crystal & case & method & remark & result \\
\hline
isolated neutral Be–Cr atom pair & lowest electronic state found, head-on collision, vs. center-of-mass energy & scalar-relativistic LDA & not checked against measurements & distance of closest approach (at 1000 eV) 0.286 Å; distance of closest approach (at 3000 eV) 0.1683 Å \\
isolated neutral Ru–Pb atom pair & lowest electronic state found, head-on collision, vs. center-of-mass energy & scalar-relativistic r²SCAN & not checked against measurements & distance of closest approach (at 1000 eV) 0.751 Å; distance of closest approach (at 3000 eV) 0.550 Å \\
isolated neutral H–Ga atom pair & lowest electronic state found, head-on collision, vs. center-of-mass energy & scalar-relativistic MP2 & not checked against measurements & distance of closest approach (at 1 eV) 1.093 Å; distance of closest approach (at 3 eV) 1.015 Å; distance of closest approach (at 10 eV) 0.856 Å; distance of closest approach (at 30 eV) 0.656 Å; distance of closest approach (at 100 eV) 0.4356 Å; distance of closest approach (at 300 eV) 0.2862 Å \\
isolated neutral Ar–Se atom pair & lowest electronic state found, head-on collision, vs. center-of-mass energy & scalar-relativistic PBE0 & not checked against measurements & distance of closest approach (at 1 eV) 2.409 Å; distance of closest approach (at 3 eV) 1.889 Å; distance of closest approach (at 10 eV) 1.577 Å; distance of closest approach (at 30 eV) 1.317 Å; distance of closest approach (at 100 eV) 1.034 Å; distance of closest approach (at 300 eV) 0.765 Å \\
isolated neutral V–Ba atom pair & lowest electronic state found, head-on collision, vs. center-of-mass energy & scalar-relativistic ωB97M-V & not checked against measurements & distance of closest approach (at 1000 eV) 0.615 Å; distance of closest approach (at 3000 eV) 0.438 Å \\
isolated neutral Nb–Ir atom pair & lowest electronic state found, head-on collision, vs. center-of-mass energy & scalar-relativistic r²SCAN & not checked against measurements; lacks spin-orbit coupling, which matters here & distance of closest approach (at 1 eV) 1.669 Å; distance of closest approach (at 3 eV) 1.629 Å; distance of closest approach (at 10 eV) 1.529 Å; distance of closest approach (at 30 eV) 1.379 Å; distance of closest approach (at 100 eV) 1.163 Å \\
isolated neutral P–La atom pair & lowest electronic state found, head-on collision, vs. center-of-mass energy & scalar-relativistic r²SCAN & not checked against measurements & distance of closest approach (at 300 eV) 0.823 Å; distance of closest approach (at 1000 eV) 0.572 Å; distance of closest approach (at 3000 eV) 0.387 Å \\
an isolated pair of neutral Y and Xe atoms & lowest electronic state found, head-on collision, by centre-of-mass energy & scalar-relativistic Hartree-Fock & not checked against measurements & distance of closest approach (at 1000 eV) 0.709 Å; distance of closest approach (at 3000 eV) 0.501 Å \\
isolated neutral Mo–Ta atom pair & lowest electronic state found, head-on collision, vs. center-of-mass energy & scalar-relativistic CCSD(T) & not checked against measurements; lacks spin-orbit coupling, which matters here; less sure, as one determinant describes the pair poorly & distance of closest approach (at 1 eV) 1.663 Å; distance of closest approach (at 3 eV) 1.616 Å; distance of closest approach (at 10 eV) 1.508 Å; distance of closest approach (at 30 eV) 1.356 Å \\
isolated neutral Cu–I atom pair & lowest electronic state found, head-on collision, vs. center-of-mass energy & scalar-relativistic MP2 & not checked against measurements & distance of closest approach (at 1000 eV) 0.636 Å \\
isolated neutral Cl–Ar atom pair & lowest electronic state found, head-on collision, vs. center-of-mass energy & scalar-relativistic CCSD(T) & not checked against measurements; less sure, as one determinant describes the pair poorly & distance of closest approach (at 3000 eV) 0.2866 Å \\
isolated neutral C–Lu atom pair & lowest electronic state found, head-on collision, vs. center-of-mass energy & scalar-relativistic CCSD(T) & not checked against measurements & distance of closest approach (at 1 eV) 1.490 Å; distance of closest approach (at 3 eV) 1.410 Å; distance of closest approach (at 30 eV) 1.050 Å; distance of closest approach (at 100 eV) 0.832 Å; distance of closest approach (at 300 eV) 0.633 Å; distance of closest approach (at 1000 eV) 0.4333 Å \\
isolated neutral Mn–Se atom pair & lowest electronic state found, head-on collision, vs. center-of-mass energy & scalar-relativistic ωB97M-V & not checked against measurements & distance of closest approach (at 1000 eV) 0.552 Å; distance of closest approach (at 3000 eV) 0.387 Å \\
isolated neutral K–Fe atom pair & lowest electronic state found, head-on collision, vs. center-of-mass energy & scalar-relativistic MP2 & not checked against measurements & distance of closest approach (at 1 eV) 2.023 Å; distance of closest approach (at 3 eV) 1.733 Å; distance of closest approach (at 100 eV) 0.901 Å; distance of closest approach (at 300 eV) 0.692 Å; distance of closest approach (at 1000 eV) 0.4916 Å; distance of closest approach (at 3000 eV) 0.3289 Å \\
isolated neutral Li–O atom pair & lowest electronic state found, head-on collision, vs. center-of-mass energy & scalar-relativistic LDA & not checked against measurements & distance of closest approach (at 1 eV) 1.052 Å; distance of closest approach (at 3 eV) 0.994 Å; distance of closest approach (at 10 eV) 0.862 Å; distance of closest approach (at 30 eV) 0.654 Å; distance of closest approach (at 100 eV) 0.4279 Å; distance of closest approach (at 300 eV) 0.2817 Å \\
isolated neutral F–Ni atom pair & lowest electronic state found, head-on collision, vs. center-of-mass energy & scalar-relativistic PBE0 & not checked against measurements & distance of closest approach (at 1000 eV) 0.3955 Å; distance of closest approach (at 3000 eV) 0.2521 Å \\